Calculated properties

1. Al4N3As (space group Pmm2): PBEsol+D3(BJ) density of states within about 0.2 eV of the Fermi energy 0.103 states/eV per atom
2. iron monosilicide (FeSi) (space group Pm-3m): r²SCAN density of states within about 0.2 eV of the Fermi energy 0.284 states/eV per atom, ⟨vF⟩ 1.529 10⁵ m/s